crystal & functional & remark & result \\
\hline
amorphous Si34Ga20Te30Se16 & r2SCAN+rVV10 & a learned potential made the glass; this method failed its lab check; its conductivities tend to be low & kAF (T = 100 K) 0.145 W m⁻¹ K⁻¹; kAF (T = 150 K) 0.157 W m⁻¹ K⁻¹; kAF (T = 200 K) 0.163 W m⁻¹ K⁻¹; kAF (T = 250 K) 0.165 W m⁻¹ K⁻¹; kAF (T = 400 K) 0.169 W m⁻¹ K⁻¹; kAF (T = 500 K) 0.170 W m⁻¹ K⁻¹ \\
amorphous Si79Al21 oxynitride with 62% N & DFT-r2SCAN & a learned potential made the glass & static k value 7.603 \\
a-Si₀.₆₁₁C₀.₃₈₉:H (10 at.% H, density 2.130 g/cm³) & r2SCAN+rVV10 & a learned potential made the glass; this method failed its lab check; its conductivities tend to be low & kAF (T = 600 K) 0.812 W m⁻¹ K⁻¹ \\
a-ZrLuON (27.1 at.% Zr, 13.4 at.% Lu, 29.7 at.% O and 29.7 at.% N) & r2SCAN+rVV10 & a learned potential made the glass & amorphous limit of thermal conductivity (Cahill–Pohl) at room temperature 0.90 W m⁻¹ K⁻¹; high-temperature amorphous limit of thermal conductivity (Cahill–Pohl) 1.0 W m⁻¹ K⁻¹; longitudinal acoustic velocity 5.16 km/s; transverse speed of sound 2.68 km/s \\